Simulation summary

1. ZnCdS₂ [#160], (112̄0) slab, 7.9 Å slab: DFT-PBE valence band maximum below the vacuum level 6.02 eV